Computed values

HSE06 on r2SCAN geometries gives an H atom (neighbours Zn at 1.58 Å (which has 3 O), Ga at 1.79 Å (4 O); nearest O at 2.39 and 2.56 Å) at an O vacancy with one H 3.1 Å away (charge 0; as H on metal; the missing O was bonded to 1 In, 1 Ga and 2 Zn; the metals nearest to the vacant site are Zn at 1.9 Å, In at 2.2 Å, In at 2.4 Å, Ga at 2.7 Å and Ga at 3.4 Å) in a-In–Ga–Zn–O with cation ratio In:Ga:Zn = 4:2:3 (remark: a learned potential made the glass; it may ionize in a larger cell; this form is never the stable one in HSE06) a spin-up minus spin-down s-electron count in the atomic PAW sphere of 0.004 electrons. HSE06 on r2SCAN geometries predicts that an H atom (neighbours Ga at 1.82 Å (which has 4 O), In at 1.87 Å (5 O); nearest O at 2.50 and 2.65 Å) at an O vacancy holding one H (charge 0; as H on metal; the missing O was bonded to 1 In and 2 Ga; nearest metals Ga at 1.7 Å, In at 2.2 Å, Ga at 2.4 Å, Ga at 3.4 Å and Ga at 3.8 Å) in amorphous In-Ga-Zn oxide (In:Ga:Zn = 2:3:1) (remark: a learned potential made the glass; this form is never the stable one in HSE06) has a spin-up minus spin-down s-electron count in the atomic PAW sphere of 0.004 electrons. r²SCAN gives an O atom (neighbours Zn at 1.92 Å (which has 4 O), Zn at 1.97 Å (3 O), Zn at 1.99 Å (4 O), Zn at 2.01 Å (4 O); 3.24 Å from the defect) at an O vacancy holding one H (charge 0; as H on metal; the missing O was bonded to 1 Ga and 3 Zn; nearest metals Ga at 1.7 Å, Zn at 2.0 Å, Zn at 2.8 Å, Zn at 3.1 Å and Ga at 3.5 Å) in amorphous gallium-zinc oxide (1:2 Ga:Zn) (remark: a learned potential made the glass; the structure isn't a minimum in HSE06; it may ionize in a larger cell; this form is never the stable one in HSE06) a spin-up minus spin-down s-electron count in the atomic PAW sphere of 0.007 electrons and an on-site p spin magnetisation within the PAW radius of 0.022 electrons. HSE06 on r2SCAN geometries gives a Zn atom (neighbours O at 1.90, 1.95 and 2.04 Å; nearest metal Ga at 2.68 Å; 2.38 Å from the defect) at an O vacancy (charge +1; the missing O was bonded to 2 Ga and 1 Zn; nearest metals Ga at 1.6 Å, Ga at 2.0 Å, Zn at 2.4 Å, Zn at 3.1 Å and Zn at 3.2 Å) in amorphous Ga-Zn oxide (Ga:Zn = 1:1) (remark: a learned potential made the glass; this form is never the stable one in HSE06) a spin-up minus spin-down s-electron count in the atomic PAW sphere of 0.035 electrons, an on-site p spin magnetisation within the PAW radius of 0.055 electrons and a l = 2 spin population in the atom's PAW augmentation sphere of 0.019 electrons. r²SCAN gives a Ga atom (neighbours O at 1.84, 1.84 and 1.87 Å; nearest metal Ga at 2.69 Å; 3.18 Å from the defect) with the most spin in its sphere at an O vacancy holding one H (charge 0; as H on metal; the missing O was bonded to 3 Ga; nearest metals Ga at 1.5 Å, Ga at 2.9 Å, Ga at 3.1 Å, Ga at 3.2 Å and Ga at 3.3 Å) in amorphous gallium-zinc oxide (5:1 Ga:Zn) (remark: a learned potential made the glass; this form is never the stable one in HSE06) a spin-up minus spin-down s-electron count in the atomic PAW sphere of 0.083 electrons, an on-site p spin magnetisation within the PAW radius of 0.098 electrons and a l = 2 spin population in the atom's PAW augmentation sphere of 0.019 electrons. LAK on r2SCAN geometries gives an O atom (neighbours Ga at 1.91 Å (which has 4 O), Zn at 1.99 Å (4 O), Zn at 2.06 Å (4 O), In at 2.27 Å (5 O); 2.94 Å from the defect) at an O vacancy with one H 2.0 Å away (charge 0; as H on metal; the missing O was bonded to 2 In and 2 Zn; the metals nearest to the vacant site are In at 2.1 Å, In at 2.2 Å, Zn at 2.2 Å, Zn at 2.4 Å and Zn at 3.4 Å) in a-In–Ga–Zn–O with cation ratio In:Ga:Zn = 2:1:1 (remark: a learned potential made the glass; it may ionize in a larger cell; this form is never the stable one in HSE06) a spin-up minus spin-down s-electron count in the atomic PAW sphere of 0.008 electrons and an on-site p spin magnetisation within the PAW radius of 0.046 electrons. LAK on r2SCAN geometries predicts that an O atom (neighbours Ga at 1.87 Å (which has 3 O), Ga at 1.94 Å (3 O), Zn at 2.21 Å (4 O), In at 2.34 Å (5 O); 2.79 Å from the defect) at an O vacancy holding one H (charge 0; as H on metal; the missing O was bonded to 1 In and 2 Ga; nearest metals Ga at 1.8 Å, Ga at 2.2 Å, In at 2.4 Å, In at 3.2 Å and In at 3.7 Å) in amorphous InGaZnO₄ quenched at 3 K/ps (remark: a learned potential made the glass; it may ionize in a larger cell; this form is never the stable one in HSE06) has a spin-up minus spin-down s-electron count in the atomic PAW sphere of 0.007 electrons and an on-site p spin magnetisation within the PAW radius of 0.043 electrons. LAK on r2SCAN geometries predicts that an O atom (neighbours Zn at 1.96 Å (which has 4 O), Zn at 1.96 Å (4 O), Zn at 1.98 Å (3 O), In at 2.16 Å (6 O); 3.08 Å from the defect) at an O vacancy with one H 4.0 Å away (charge 0; as H on metal; the missing O was bonded to 4 Zn; the metals nearest to the vacant site are Zn at 1.7 Å, Zn at 1.9 Å, Zn at 2.0 Å, In at 2.5 Å and Zn at 3.2 Å) in amorphous In-Ga-Zn oxide (In:Ga:Zn = 5:1:6) (remark: a learned potential made the glass; it may ionize in a larger cell; this form is never the stable one in HSE06) has a spin-up minus spin-down s-electron count in the atomic PAW sphere of 0.004 electrons and an on-site p spin magnetisation within the PAW radius of 0.039 electrons. r²SCAN gives an O atom (neighbours Ga at 1.90 Å (which has 4 O), In at 2.13 Å (5 O), In at 2.29 Å (6 O); 2.23 Å from the defect) at an O vacancy (charge +1; the missing O was bonded to 2 In and 1 Ga; nearest metals In at 2.0 Å, Ga at 2.0 Å, In at 2.0 Å, In at 3.5 Å and In at 3.9 Å) in amorphous In-Ga oxide (In:Ga = 2:1) (remark: a learned potential made the glass; the structure isn't a minimum in HSE06; it may ionize in a larger cell; this form is never the stable one in HSE06) a spin-up minus spin-down s-electron count in the atomic PAW sphere of 0.005 electrons and an on-site p spin magnetisation within the PAW radius of 0.045 electrons. HSE06 on r2SCAN geometries predicts that an In atom (neighbours O at 2.15, 2.15, 2.18, 2.20, 2.26 and 2.41 Å; nearest metal Ga at 2.98 Å; 4.31 Å from the defect) at an O vacancy holding one H (charge 0; as H on metal; the missing O was bonded to 4 Ga; nearest metals Ga at 1.9 Å, Ga at 2.1 Å, Ga at 2.5 Å, Ga at 2.5 Å and Ga at 2.6 Å) in amorphous indium-gallium oxide (1:5 In:Ga) (remark: a learned potential made the glass; it may ionize in a larger cell; this form is never the stable one in HSE06) has a spin-up minus spin-down s-electron count in the atomic PAW sphere of 0.006 electrons, an on-site p spin magnetisation within the PAW radius of 0.002 electrons and a l = 2 spin population in the atom's PAW augmentation sphere of 0.001 electrons. HSE06 on r2SCAN geometries predicts that an O atom (neighbours In at 2.07 Å (which has 3 O), Zn at 2.20 Å (4 O), In at 2.21 Å (6 O), In at 2.21 Å (6 O); 3.89 Å from the defect) at an O vacancy holding one H (charge 0; as H on metal; the missing O was bonded to 3 In; nearest metals In at 2.1 Å, In at 2.2 Å, In at 2.8 Å, In at 2.9 Å and In at 3.5 Å) in amorphous indium-zinc oxide (2:1 In:Zn) (remark: a learned potential made the glass; the structure isn't a minimum in HSE06; this form is never the stable one in HSE06) has a spin-up minus spin-down s-electron count in the atomic PAW sphere of 0.006 electrons and an on-site p spin magnetisation within the PAW radius of 0.077 electrons. LAK on r2SCAN geometries predicts that an O atom (neighbours Ga at 1.86 Å (which has 4 O), Ga at 1.89 Å (5 O), Ga at 1.99 Å (4 O); 2.48 Å from the defect) at an O vacancy (charge +1; the missing O was bonded to 2 Ga and 1 Zn; nearest metals Ga at 1.6 Å, Zn at 1.8 Å, Ga at 3.1 Å, Zn at 3.3 Å and Ga at 3.5 Å) in amorphous gallium-zinc oxide (2:1 Ga:Zn) (remark: a learned potential made the glass; this form is never the stable one in HSE06) has a spin-up minus spin-down s-electron count in the atomic PAW sphere of 0.014 electrons and an on-site p spin magnetisation within the PAW radius of 0.079 electrons. r²SCAN gives a Ga atom (neighbours O at 1.82, 1.83, 1.85 and 1.85 Å; nearest metal Ga at 2.96 Å; 2.15 Å from the defect) at an O vacancy with one H 3.4 Å away (charge 0; as H on metal; the missing O was bonded to 3 Ga; the metals nearest to the vacant site are Ga at 2.2 Å, Ga at 2.4 Å, Ga at 2.6 Å, Ga at 3.1 Å and Ga at 3.3 Å) in amorphous Ga2O3 (remark: a learned potential made the glass; this form is never the stable one in HSE06) a spin-up minus spin-down s-electron count in the atomic PAW sphere of -0.001 electrons, an on-site p spin magnetisation within the PAW radius of -0.001 electrons and a l = 2 spin population in the atom's PAW augmentation sphere of 0.000 electrons. LAK on r2SCAN geometries predicts that an In atom (neighbours O at 2.07, 2.12, 2.12, 2.18 and 2.18 Å; nearest metal Zn at 2.91 Å; 4.66 Å from the defect) at an O vacancy with one H 3.4 Å away (charge 0; as H on metal; the missing O was bonded to 1 Ga and 3 Zn; the metals nearest to the vacant site are Zn at 1.8 Å, Ga at 1.8 Å, Zn at 2.9 Å, Zn at 3.4 Å and Zn at 3.4 Å) in a-In–Ga–Zn–O with cation ratio In:Ga:Zn = 1:1:2 (remark: a learned potential made the glass; this form is never the stable one in HSE06) has a spin-up minus spin-down s-electron count in the atomic PAW sphere of 0.001 electrons, an on-site p spin magnetisation within the PAW radius of 0.002 electrons and a l = 2 spin population in the atom's PAW augmentation sphere of 0.001 electrons. r²SCAN gives an O atom (neighbours Zn at 2.06 Å (which has 4 O), Zn at 2.08 Å (5 O), In at 2.11 Å (5 O), In at 2.14 Å (4 O); 2.78 Å from the defect) at an O vacancy holding one H (charge 0; as H on metal; the missing O was bonded to 3 In and 1 Zn; nearest metals Zn at 2.3 Å, In at 2.3 Å, In at 2.3 Å, In at 2.6 Å and In at 3.0 Å) in a-In–Ga–Zn–O with cation ratio In:Ga:Zn = 1:3:6 (remark: a learned potential made the glass; it may ionize in a larger cell; this form is never the stable one in HSE06) a spin-up minus spin-down s-electron count in the atomic PAW sphere of 0.006 electrons and an on-site p spin magnetisation within the PAW radius of 0.041 electrons. LAK on r2SCAN geometries gives an O atom (neighbours Ga at 1.84 Å (which has 4 O), Ga at 1.88 Å (3 O), Ga at 2.12 Å (5 O); 2.75 Å from the defect) at an O vacancy with one H 2.2 Å away (charge 0; as H on metal; the missing O was bonded to 3 Ga; the metals nearest to the vacant site are Ga at 1.6 Å, Ga at 1.7 Å, Ga at 2.4 Å, Ga at 3.7 Å and Ga at 3.7 Å) in a-In–Ga–Zn–O with cation ratio In:Ga:Zn = 1:4:1 (remark: a learned potential made the glass; this form is never the stable one in HSE06) a spin-up minus spin-down s-electron count in the atomic PAW sphere of 0.004 electrons and an on-site p spin magnetisation within the PAW radius of 0.052 electrons. HSE06 on r2SCAN geometries gives an In atom (neighbours O at 2.06, 2.09, 2.10, 2.12 and 2.18 Å; nearest metal In at 3.19 Å; 2.17 Å from the defect) at an O vacancy with one H 2.9 Å away (charge 0; as H on metal; the missing O was bonded to 2 In, 1 Ga and 1 Zn; the metals nearest to the vacant site are Ga at 1.6 Å, In at 2.2 Å, In at 2.3 Å, Zn at 2.4 Å and Ga at 3.2 Å) in a-In–Ga–Zn–O with cation ratio In:Ga:Zn = 3:1:1 (remark: a learned potential made the glass; the structure isn't a minimum in HSE06; it may ionize in a larger cell; this form is never the stable one in HSE06) a spin-up minus spin-down s-electron count in the atomic PAW sphere of 0.003 electrons, an on-site p spin magnetisation within the PAW radius of 0.002 electrons and a l = 2 spin population in the atom's PAW augmentation sphere of 0.004 electrons. LAK on r2SCAN geometries gives a Zn atom (neighbours O at 1.89 and 1.97 Å; H at 1.58 Å; nearest metal Zn at 3.16 Å; 1.58 Å from the defect) at an O vacancy with one H 2.4 Å away (charge 0; as H on metal; the missing O was bonded to 1 Ga and 3 Zn; the metals nearest to the vacant site are Ga at 1.7 Å, Zn at 2.1 Å, Zn at 2.1 Å, Zn at 2.5 Å and Ga at 3.2 Å) in amorphous gallium-zinc oxide (1:5 Ga:Zn) (remark: a learned potential made the glass; this form is never the stable one in HSE06) a spin-up minus spin-down s-electron count in the atomic PAW sphere of -0.004 electrons, an on-site p spin magnetisation within the PAW radius of 0.010 electrons and a l = 2 spin population in the atom's PAW augmentation sphere of 0.011 electrons.